OH-terminated amorphous SiO₂ (4.1 OH nm⁻²), bis(cyclopentadienyl)ruthenium adsorbed on a full inhibitor layer of bis(dimethylamino)dimethylsilane (bound by SiMe2(NMe2)2 + H* → SiC4H12N* + C2H7N; 2.1 per nm²), 1.45 nm² surface unit cell, gas-phase pressure of 10 Pa
functional: transition-state theory on ωB97M-V//r2SCAN+rVV10
remark: not checked against measurements; one patch of a glass that a learned potential made; the slab has a lower form; with estimated vibrations
log10 θ_mol,eq (fractional, non-reactive) at 250 °C: -5.3